Task: estimate the PBEsol result for rutile-type TiO2 with 2 substitutional Al on the Ti sublattice and 1 vacancy on the O sublattice per 8-formula-unit cell ((001) film, biaxial strain η = +2%, minimum-energy configuration among those sampled, Cm space group, ideal rutile coordinates with a ≤ b, single domain, strain-clamped, at 0 K) (remark: the same calculation in r2SCAN+rVV10 missed its lab check; the cell is polar, so this may be a frozen ferroelectric's response; undoped rutile TiO2 comes out much too soft).
Answer: mean static permittivity 48.4, static permittivity normal to the film 87.1, static permittivity along a 29.0, static permittivity along b 29.0 and static permittivity along c 87.2

Task: estimate the r²SCAN+rVV10 result for t-phase Hf0.5Zr0.5O2 (space group P42/nmc) with 6.25 cation% Sn (-2% biaxial strain relative to the polar phase's (001) plane, lowest-energy orientation for this phase, one Hf15Zr15Sn2O64 SQS cell) (remark: this method missed its lab check; the tetragonal cell is distorted, and is tetragonal only on average).
Answer: mean static permittivity (at fixed strain) 50.4, static permittivity normal to the film (at fixed strain, with its fourfold axis along the film's normal) 17.6, lowest principal static permittivity (at fixed strain) 17.6, middle principal static permittivity (at fixed strain) 47.3 and highest principal static permittivity (at fixed strain) 86.2